First-principles data

* Nb4V2Mo3 [P-3m1]: PET-OMat-S (machine-learned potential) C44 50.62 GPa, polycrystalline Poisson's ratio ν (Hill average) 0.420, longitudinal sound speed in the polycrystalline material 5.239 km/s, polycrystalline transverse sound velocity 1.943 km/s, Debye temperature from elastic constants 258.7 K
* Sc3Ni2Ga [P4/mmm, No. 123], (101) surface plane, 12.0 Å thick film: HSE06 hybrid DFT (remark: doubtful: it includes the strain energy of another functional's geometry) surface formation energy 1.62 J m-2
* Cd6SSe3Te2 [Pm, No. 6], antimony substitutional on tellurium (Sb_Te) (site 1 of 2), on 1 of 8 sublattice sites: M08-SO (remark: doubtful: the run may have ended in a false, metastable or unconverged electronic or spin state) computed largest gap near E_F 1.338 eV, computed energy gap between occupied and unoccupied states 1.338 eV, total spin magnetic moment of the cell 3 Bohr magnetons, maximum spin magnetic moment on a single atom 0.604 Bohr magnetons
* Ga7P2As2Sb3 [Cm, No. 8], neutral antimony-on-phosphorus antisite (Sb_P) (site 2 of 2), pure-element reservoirs, 28-atom supercell: HSE06 hybrid DFT (remark: doubtful: it includes the strain energy of another functional's geometry) E_f 0.57 eV
* RhAsTe [Pca21, No. 29], (010) surface plane, 12.3 Å thick film: BEEF-vdW ionization potential (IP) 5.10 eV
* SrMgZn2F8 [Cmmm, No. 65], (010) surface plane, 3.5 Å thick film: vdW-DF (remark: doubtful: it includes the strain energy of another functional's geometry) surface formation energy 0.77 J m-2
* Ta12RhAuSb2 [Pmm2, No. 25]: DFT (PBEsol) V/N 17.5 A^3/atom
* NbReS2Te2 [Imm2], (110) surface, 5.1 Å film: r2SCAN meta-GGA (remark: doubtful: so small a gap may close between the k-points) computed energy band gap 0.02 eV